Computed values

fluorite-type TiH2 by GGA-PBE -> D(E) averaged from about 0.2 eV below to about 0.2 eV above E_F 0.585 states/eV per atom, mean magnitude of the group velocity on the Fermi surface 1.878 10⁵ m/s
orthorhombic MnLi2SiO4 (Fmm2) by r²SCAN -> largest local spin magnetic moment μ_spin 4.349 Bohr magnetons